Computed values

formula	space group	case	method	thermopower S with 1e+18 carriers/cm³ at 900 K [uV/K]	thermopower S with 1e+19 carriers/cm³ at 900 K [uV/K]	thermopower S with 1e+20 carriers/cm³ at 900 K [uV/K]	thermopower S with 1e+21 carriers/cm³ at 900 K [uV/K]
triclinic scandium(III) sulfide	P-1	n-type carriers	r²SCAN + SOC	-738	-540	-342	-148